First-principles data

| Crystal | System | Functional | Remark | Result |
|---|---|---|---|---|
| low-density a-InGaZnO$_{4}$ (ρ = 5.53 g/cm³) | hydroxyl's H at interstitial H (charge +1) | LAK on r2SCAN geometries | such values missed their lab check, which had only other elements; a learned potential made the glass; some sites aren't minima in HSE06; some sites include a lasting rearrangement of the glass | size of the quadrupole coupling C_Q of ²H (mean over the 5 sites where its O is bonded to 2 In and 1 Zn) 0.245 MHz; size of the quadrupole coupling C_Q of ²H (mean over the 3 sites where its O is bonded to 3 In) 0.254 MHz; size of the quadrupole coupling C_Q of ²H (mean over the 4 sites where its O is bonded to 1 In and 1 Ga) 0.234 MHz; size of the quadrupole coupling C_Q of ²H (mean over the 3 sites where its O is bonded to 1 In, 1 Ga and 1 Zn) 0.236 MHz |
| amorphous indium zinc oxide with an atomic In:Zn ratio of 1:1 | hydroxyl's H at interstitial H (charge +1) | HSE06 on r2SCAN geometries | such values missed their lab check, which had only other elements; a learned potential made the glass; some sites aren't minima in HSE06; most sites include a lasting rearrangement of the glass | size of the quadrupole coupling C_Q of ²H (mean over the 3 sites where its O is bonded to 1 In and 2 Zn) 0.256 MHz; size of the quadrupole coupling C_Q of ²H (mean over the 3 sites where its O is bonded to 3 Zn) 0.192 MHz |
| amorphous In-Ga-Zn-O (In:Ga:Zn = 3:1:1) | hydroxyl's H at interstitial H (charge -1; with two electrons trapped on metals) | HSE06 on r2SCAN geometries | such values missed their lab check, which had only other elements; a learned potential made the glass; most sites may ionize in a larger cell; most sites include a lasting rearrangement of the glass; most sites are probably less stable than at charge +1 | size of the quadrupole coupling C_Q of ²H (mean over 15 sites) 0.259 MHz; size of the quadrupole coupling C_Q of ²H (lowest of 15 sites) 0.178 MHz; size of the quadrupole coupling C_Q of ²H (highest of 15 sites) 0.302 MHz; scatter (1σ) of the size of the quadrupole coupling C_Q of ²H (over 15 sites) 0.036 MHz; size of the quadrupole coupling C_Q of ²H (mean over the 5 sites where its O is bonded to 2 In) 0.278 MHz; size of the quadrupole coupling C_Q of ²H (mean over the 3 sites where its O is bonded to 2 In and 1 Zn) 0.231 MHz |